{"compound": "AlN", "system": "C–Hf complex (CN–HfAl), charge +1, spin 1/2, about C3v symmetry, nucleus: Al with 3 N at 1.87 to 1.89 Å and 1 C at 1.97 Å, 1.97 Å from the atom with the most spin, mean of 3 alike", "method": "PBEsol on HSE06 geometries", "quadrupole coupling constant CQ(²⁷Al) [MHz]": 2.89, "integrated spin magnetization in the atom's Voronoi volume [electrons]": 0.007}
{"compound": "α-Al2O3", "space_group": "R-3c", "system": "Co on Al's site, charge -2, spin 1, about C3 symmetry, nucleus: Al with 6 O at 1.90 to 1.93 Å, 2.6 Å from the atom with the most spin", "method": "DD-PBE0 on HSE06 geometries", "quadrupole coupling constant CQ(²⁷Al) [MHz]": 1.22, "integrated spin magnetization in the atom's Voronoi volume [electrons]": -0.003}